First-principles data

| compound | symmetry | case | method | result | observed |
|---|---|---|---|---|---|
| ordered HfSe$_{0.5}$S$_{0.5}$ | Imm2, no. 44 | - | LDA (VWN) | N(E) within ~0.2 eV of E$_F$ 0.079 states/eV per atom | - |
| ordered In$_{1.5}$Al$_{0.5}$NSb | Cmm2, no. 35 | at 1 GPa | r²SCAN | unit cell dimension a 6.736 angstrom; unit cell dimension b 8.547 angstrom; cell parameter along the c axis 6.084 angstrom; volumetric mass density 6.096 g/cc; average distance from each atom to its closest neighbor 2.223 angstrom; smallest first-neighbour distance of nitrogen 1.851 angstrom | - |
| ordered Zr$_{0.5}$Ti$_{0.5}$Si | Pmn2$_1$, no. 31 | - | GGA-PBEsol | longest Zr–neighbour distance in the first coordination sphere 2.920 angstrom | - |
| TaMo$_5$N$_6$ | P3m1, no. 156 | - | r²SCAN | average volume per atom 12 A^3/atom | - |
| TiCSi$_2$O$_8$ | C2, no. 5 | - | r²SCAN | ΔE$_f$ -2.5 eV/atom | - |
| ordered Cd$_{0.5}$Zn$_{0.5}$O | P3m1, no. 156 | -0.75% biaxial strain in the (0001) plane | LDA | calculated band-gap energy 0.0 eV | - |
| Ni3Sn3Sb | Cm | - | GGA-PBE | unit cell dimension a 12.29 angstrom; unit cell dimension b 4.092 angstrom; cell parameter along the c axis 5.323 angstrom; volumetric mass density 8.406 g/cc; average distance from each atom to its closest neighbor 2.611 angstrom; conventional unit-cell parameter β 105.1 degrees | - |
| VGe$_2$Sb | R3m, no. 160 | +3.6% biaxial strain in the (0001) plane | GGA-PBE | N(E) within ~0.2 eV of E$_F$ 0.937 states/eV per atom; Fermi-surface average of v$_F$ 2.290 10⁵ m/s; E(ε) − E(0) 15.11 meV per atom; mean in-plane stress σ$_∥$ (positive = tensile) 3.065 GPa | - |
| cubic ZnSe | - | - | GGA-PBE | calculated smallest direct gap 1.154 eV | band gap 2.82 eV (zincblende, 0 K) |
| ordered Hf$_{0.6}$Ti$_{0.4}$N | Immm, no. 71 | - | SevenNet-l3i5 (machine-learned potential) | ΔE$_f$ -1.8 eV/atom | - |
| PtNi3GeSi3 | Pm | +1.2% biaxial strain in the (010) plane | GGA-PBEsol | average volume per atom 13 A^3/atom | - |
| M-type LuTaO$_4$ | C2/c, no. 15 | - | SevenNet-0 (machine-learned potential) | total energy with respect to the Pc structure -16.56 meV per atom | - |